Simulation summary

Crystal  System  Method  Remark  ΔE‡_overall, largest rise from any state to a subsequent one, desorption step included [eV]
amorphous HfO$_{2}$ with an areal OH density of 6.7 groups/nm²  reaction O-H* + O-Hf(NEtMe)3* → (O)2Hf(NEtMe)2* + HNEtMe (later ligand exchange; following O-H* + Hf(NEtMe)4 → O-Hf(NEtMe)3* + HNEtMe; the grafted Hf is bonded to two O and one OH of the surface), 1.19 nm² cell  ωB97M-V//r²SCAN+rVV10  r2SCAN+rVV10 missed its lab check on barriers; one patch of a glass that a learned potential made; other bonds change too  1.16